{"compound": "bare Cu(100) surface", "system": "ordered monolayer of the phosphonic acid C10H6F17O3P (R-PO(OH)2 → RPO3* + H2, R = 1H,1H,2H,2H-perfluorodecyl), 1-molecule cell, 2.63 molecules/nm²", "method": "optB88-vdW on rev-vdW-DF2 geometries", "remark": "this kind of calculation missed its lab check; such changes were mostly too negative; noisy by about 0.05 eV", "overlayer-induced change in work function ΔW [eV]": 1.63}